Computed values

ordered Hf₀.₅Zr₀.₅O₂ (space group P2₁), platinum interstitial (Ptᵢ), atomically ordered alloy | r2SCAN with HSE06 band edges (remark: a lower state may be missing; spin-orbit coupling matters here, and is left out; less sure for a partly filled d or f shell; the host's gap may be too narrow) | (0/2+) level relative to the valence band maximum 2.90 eV | (0/2+) level's depth below the conduction band minimum 2.80 eV
(0001)-oriented β-Si₃N₄ covered by NH₂ and NH species at respective areal densities of 6.0 and 6.0 per nm², etch step (*N)SiF3 + HCl(g) + NH3(g) → *NH + NH3(g) + SiClF3(g) (HCl breaking the last Si-N back bond, with NH3 as the proton's relay; once the site has reacted with 2 HF), supercell cross-section 1.50 nm² | r2SCAN+rVV10 | new N-H bond length in the product 1.01 Å